With optB88-vdW, we obtain for HfTe2 (space group P6_3mc, hexagonal) (+1% (0001) biaxial strain) (remark: without LO-TO splitting) a highest zone-center phonon frequency of 173 cm⁻¹.
With vdW-DF2, we obtain for CdZn3O4 (space group Pmmm, orthorhombic) (remark: without LO-TO splitting) a highest zone-center phonon frequency of 468 cm⁻¹.
With GGA-PBEsol, we obtain for Ta2NbC2 (space group R-3m, rhombohedral) (at the lattice parameters of NbV2C2) (remark: without LO-TO splitting) a highest zone-center phonon frequency of 782 cm⁻¹.
Calculations on W2GaC (space group R3m) (on the lattice of V2GaC) with MACE-MPA-0 (machine-learned potential) (remark: without LO-TO splitting) yield a highest zone-center phonon frequency of 579 cm⁻¹.
With PET-OMat-S (machine-learned potential), we obtain for RhKCs2Cl6 (space group Fm-3m, cubic) (remark: without LO-TO splitting) a highest zone-center phonon frequency of 302 cm⁻¹.
With r²SCAN, we obtain for WPtAu (space group P4/nmm) (remark: without LO-TO splitting) a highest zone-center phonon frequency of 219 cm⁻¹.
Calculations on Sr2SiO4 (space group P2_1/m, monoclinic) (at 4 gigapascals) with GGA-PBEsol (remark: without LO-TO splitting) yield a highest zone-center phonon frequency of 928 cm⁻¹.
With SevenNet-l3i5 (machine-learned potential), we obtain for AuLuF6 (space group R-3, rhombohedral) (at the lattice parameters of YAuF6) (remark: doubtful: it relaxed to a cell whose proportions differ from the given one's by over 8%; without LO-TO splitting) a highest zone-center phonon frequency of 495 cm⁻¹.
With GGA-PBEsol, we obtain for WYO4 (space group Cmmm, orthorhombic) (-2% (001) biaxial strain) (remark: without LO-TO splitting) a highest zone-center phonon frequency of 833 cm⁻¹.
Calculations on ZnFe2MnN (space group P4/mmm, tetragonal) (-1% (110) biaxial strain) with PET-OMat-S (machine-learned potential) (remark: without LO-TO splitting) yield a highest zone-center phonon frequency of 599 cm⁻¹.
Calculations on L12 NiPt3 (shear strain of +4.5% between the [110] and [001] directions) with MEAM (force field) (remark: without LO-TO splitting) yield a highest zone-center phonon frequency of 218 cm⁻¹.
Calculations on TiHf3C4 (space group Pm-3m, cubic) with HSE03 (remark: without LO-TO splitting) yield a highest zone-center phonon frequency of 623 cm⁻¹.
With HSE06, we obtain for Ir2CaSiGe (space group I4mm, tetragonal) (remark: without LO-TO splitting) a highest zone-center phonon frequency of 411 cm⁻¹.
Calculations on PtSnS2Te2 (space group P2/m, monoclinic) (-2.4% uniaxial strain parallel to [100]) with optB88-vdW (remark: without LO-TO splitting) yield a highest zone-center phonon frequency of 286 cm⁻¹.
Calculations on BaCdPt2Al (space group I-4m2) with r²SCAN (remark: without LO-TO splitting) yield a highest zone-center phonon frequency of 215 cm⁻¹.
With PET-OMAD-S (machine-learned potential), we obtain for MoVSi2 (space group Pmm2, orthorhombic) (remark: without LO-TO splitting) a highest zone-center phonon frequency of 446 cm⁻¹.
With r²SCAN, we obtain for Sn3CSi2 (space group Imm2, orthorhombic) (remark: without LO-TO splitting) a highest zone-center phonon frequency of 880 cm⁻¹.
Calculations on AgNCO (space group Cmcm) (+2% biaxial strain in the (100) plane, other dimensions held) with MACE-MPA-0+D3(BJ) (machine-learned potential) (remark: without LO-TO splitting) yield a highest zone-center phonon frequency of 2021 cm⁻¹.
With GGA-PBEsol, we obtain for VMgGe (space group P4/nmm, tetragonal) (at 4 gigapascals) (remark: without LO-TO splitting) a highest zone-center phonon frequency of 316 cm⁻¹.
Calculations on CoB (space group Pnma, orthorhombic) with HSE06 (remark: without LO-TO splitting) yield a highest zone-center phonon frequency of 729 cm⁻¹.
With MACE-MPA-0 (machine-learned potential), we obtain for MgCdO2 (space group R3m) (remark: without LO-TO splitting) a highest zone-center phonon frequency of 532 cm⁻¹.
Calculations on Cu2YLaO2Te2 (space group P4mm, tetragonal) with GGA-PBEsol (remark: without LO-TO splitting) yield a highest zone-center phonon frequency of 443 cm⁻¹.
Calculations on PdZrGeSi (space group Pmn2_1, orthorhombic) with PET-OMat-S (machine-learned potential) (remark: without LO-TO splitting) yield a highest zone-center phonon frequency of 313 cm⁻¹.
With HSE06, we obtain for SnGeP2 (space group I-42d) (remark: without LO-TO splitting) a highest zone-center phonon frequency of 373 cm⁻¹.
With CHGNet 0.3.0 (machine-learned potential), we obtain for ZrTe (space group P-6m2) (-0.75% uniaxial strain along [11-20]) (remark: doubtful: it relaxed to a cell whose proportions differ from the given one's by over 8%; without LO-TO splitting) a highest zone-center phonon frequency of 153 cm⁻¹.
With r²SCAN, we obtain for ZnHg3Se4 (space group R3m, rhombohedral) (+2% (11-20) biaxial strain) (remark: without LO-TO splitting) a highest zone-center phonon frequency of 206 cm⁻¹.
With SG4, we obtain for BiInCsH (space group P3m1, trigonal) (remark: without LO-TO splitting) a highest zone-center phonon frequency of 1381 cm⁻¹.
Calculations on HgAg2SiO4 (space group I-42m, tetragonal) with GGA-PBEsol (remark: without LO-TO splitting) yield a highest zone-center phonon frequency of 840 cm⁻¹.
With LDA, we obtain for AgCaSeBr (space group R-3m, rhombohedral) (remark: without LO-TO splitting) a highest zone-center phonon frequency of 248 cm⁻¹.
With GGA-PBEsol, we obtain for Hg3SSe2 (space group P3m1, trigonal) (remark: without LO-TO splitting) a highest zone-center phonon frequency of 264 cm⁻¹.
Calculations on Mg3V2O8 (space group Cmce) (+1.5% biaxial strain in the (100) plane) with GGA-PBEsol (remark: without LO-TO splitting) yield a highest zone-center phonon frequency of 905 cm⁻¹.
With SevenNet-l3i5 (machine-learned potential), we obtain for Sn2Ru3Si (space group Cmmm, orthorhombic) (remark: doubtful: it relaxed to a cell whose proportions differ from the given one's by over 8%; without LO-TO splitting) a highest zone-center phonon frequency of 341 cm⁻¹.